First-principles data

| Formula | Case | Functional | Remark | Result |
|---|---|---|---|---|
| amorphous In-Ga oxide (In:Ga = 1:1) | O atom (neighbours Ga at 2.01 Å (which has 5 O), In at 2.16 Å (5 O), In at 2.24 Å (4 O), In at 2.34 Å (6 O); 2.62 Å from the defect) at an O vacancy (charge +2; the missing O was bonded to 2 In and 1 Ga; nearest metals In at 2.3 Å, In at 2.4 Å, Ga at 3.3 Å, In at 3.4 Å and In at 3.6 Å) | HSE06 on r²SCAN geometries | such values missed their lab check; a learned potential made the glass; the sign means little, as η is near 1 | ¹⁷O C_Q -3.03 MHz; asymmetry parameter of the nuclear quadrupole interaction 0.90 |
| Al-substituted ZrO2 in the tetragonal P42/nmc structure (6.25% of cation sites, filled layer by layer in adjacent planes normal to the polar phase's c axis) with charge-balancing vacancies on 1.56% of the O sublattice | Zr30Al2O63 periodic cell, no epitaxial constraint, relaxed lattice | PBEsol | not checked against measurements | average high-frequency dielectric constant ε_∞ 5.44 |